formula, system, functional, remark, shortest distance from C to the nearest C [Å], shortest distance from C to the nearest Al [Å], shortest distance from C to the nearest Ni [Å], shortest distance from Al to the nearest Al [Å], shortest distance from Al to the nearest Ni [Å], shortest distance from Ni to the nearest Ni [Å]
a-Ni45Al30C25, melt-quenched, PBEsol, some light atoms bonded to each other; not fully relaxed; a learned potential made the glass, 1.32, 1.97, 1.81, 2.56, 2.28, 2.33